Simulation summary

Ni$_{3}$AgZn$_{4}$ intermetallic [#65]
functional: PBE
electronic DOS in a window of about ±0.2 eV centered on the Fermi energy: 0.383 states/eV per atom